## bare, unpassivated (001) surface of the monoclinic polymorph of HfO2, surface Hf atom (bonded to 6 O, and to Cl of the adsorbate; 1.2 Å below the adsorbate-free surface's top heavy atom; one of 2 alike) beside reacted BCl3 (split into BCl2 (on Hf and O) and Cl (on Hf)), adsorbate coverage of 0.95 per nm²
PBEsol ΔSCF on r2SCAN+rVV10 geometries results
remark: its lab check passed, but had no case like this; the surface is metastable, as it has a lower form; other products may be lower; less sure for a transition metal in a compound
Hf 4f7/2 core-level shift with respect to the substrate line: 0.09 eV